DFT results

## NbPd4Au3 in I4/mmm
r2SCAN results
mean Nb Bader volume: 12.6 Å^3
mean Pd Bader volume: 15.7 Å^3
mean Au Bader volume: 17.9 Å^3

## AgInGa in F-43m
r2SCAN results
mean Ag Bader volume: 21.8 Å^3
mean In Bader volume: 23.0 Å^3
mean Ga Bader volume: 20.8 Å^3

## YMn2Pd9 in P4/mmm
r2SCAN results
mean Y Bader volume: 12.9 Å^3
mean Mn Bader volume: 11.0 Å^3
mean Pd Bader volume: 17.0 Å^3

## Ba3Pb2SbO9 in P-1
r2SCAN results
mean Ba Bader volume: 23.2 Å^3
mean Pb Bader volume: 14.3 Å^3
mean Sb Bader volume: 9.2 Å^3
mean O Bader volume: 14.0 Å^3